Q: What does DFT-PBEsol give for monoclinic Nb$_{2}$V$_{2}$Pt (#13) ((2+2) SL)?
A: The N(E) within ~0.4 eV of E$_{F}$ is 1.105 states/eV per atom.

Q: What does DFT-r2SCAN give for rhombohedral Cu$_{3}$Ag$_{3}$In$_{2}$ (#166) ((2+2) SL)?
A: The N(E) within ~0.4 eV of E$_{F}$ is 0.291 states/eV per atom.

Task: estimate the DFT-r2SCAN result for tetragonal HfSc$_{2}$Au (#123).
Answer: N(E) within ~0.4 eV of E$_{F}$ 1.045 states/eV per atom

Task: estimate the TM result for HfW2N (P4/nmm).
Answer: N(E) within ~0.4 eV of E$_{F}$ 0.476 states/eV per atom

Q: What does vdW-DF3-opt1 give for tetragonal NiPdAl (#125) ((2+2) SL)?
A: The N(E) within ~0.4 eV of E$_{F}$ is 0.562 states/eV per atom.

Task: estimate the TM result for cubic Ru$_{2}$NiAl (#225).
Answer: N(E) within ~0.4 eV of E$_{F}$ 1.015 states/eV per atom

Task: estimate the DFT-r2SCAN result for tetragonal Cu$_{3}$FeSe$_{2}$S$_{2}$ (#111) ((2+2) SL).
Answer: N(E) within ~0.4 eV of E$_{F}$ 0.466 states/eV per atom, near-E$_{F}$ spin polarization 70.31 %, G$_{Hill}$ 20.17 GPa, VRH-averaged elastic modulus E 51.54 GPa, largest atomic spin magnetic moment 3.140 μ_B and orbital moment of the most magnetic element 0.036 μ_B

Task: estimate the DFT-r2SCAN result for trigonal discandium carbide (#164).
Answer: N(E) within ~0.4 eV of E$_{F}$ 0.739 states/eV per atom

Task: estimate the optPBE-vdW result for monoclinic Zr$_{4}$SeS (#12).
Answer: N(E) within ~0.4 eV of E$_{F}$ 0.617 states/eV per atom

Task: estimate the r²SCAN+SOC result for tetragonal NbMo$_{2}$Al (#123).
Answer: N(E) within ~0.4 eV of E$_{F}$ 0.858 states/eV per atom

Task: estimate the HLE17 result for MgZrCo4 (F-43m).
Answer: N(E) within ~0.4 eV of E$_{F}$ 0.821 states/eV per atom, near-E$_{F}$ spin polarization -54.69 % and largest atomic spin magnetic moment 1.278 μ_B

Task: estimate the r²SCAN+rVV10 result for tetragonal YNi$_{2}$SiGe (#129) ((1+1) SL).
Answer: N(E) within ~0.4 eV of E$_{F}$ 0.504 states/eV per atom